According to transition-state theory on optB88-vdW//r²SCAN+rVV10, tricarbonyl(trimethylenemethane)ruthenium adsorbed on a full inhibitor layer of bis(dimethylamino)dimethylsilane (bound by SiMe2(NMe2)2 → SiC6H17N2* + ½ H2; 1.9 per nm²), less one molecule per cell, on bare Ru(0001) slab (surface cell area 1.57 nm², p = 10 Pa) (remark: not checked against measurements; with estimated vibrations) has a log10 of the equilibrium fractional coverage by the intact molecule, ignoring reactions (250 °C) of 0.0.

At the transition-state theory on ωB97M-V//r²SCAN+rVV10 level, aniline adsorbed on (101)-oriented α-cristobalite SiO2 with single ≡Si–OH groups at a surface concentration of 4.9 nm⁻² (surface cell area 1.63 nm², p = 10 Pa) (remark: not checked against measurements) shows a log10 of the equilibrium fractional coverage by the intact molecule, ignoring reactions (250 °C) of -5.8.

According to transition-state theory on HSE06-D3(BJ)//r²SCAN+rVV10, chlorotrimethylsilane adsorbed on non-crystalline Si3N4 with 4.3 surface NH2 and 4.3 surface NH per square nanometer (surface cell area 1.16 nm², p = 10 Pa) (remark: not checked against measurements; one patch of a glass that a learned potential made; the slab has a lower form) has a log10 of the equilibrium fractional coverage by the intact molecule, ignoring reactions (250 °C) of -6.4.

According to transition-state theory on optB88-vdW//r²SCAN+rVV10, Mo(C6H6)2 adsorbed on a full inhibitor layer of acetylacetone (enol) (bound by Hacac + OH* → C5H7O2* + H2O; 3.6 per nm²), less one molecule per cell, on amorphous Al2O3 surface with an OH density of 7.2 nm⁻² (surface cell area 1.11 nm², p = 10 Pa) (remark: not checked against measurements; a structure isn't fully relaxed; one patch of a glass that a learned potential made; the slab has a lower form; with estimated vibrations) has a log10 of the equilibrium fractional coverage by the intact molecule, ignoring reactions (250 °C) of -6.5.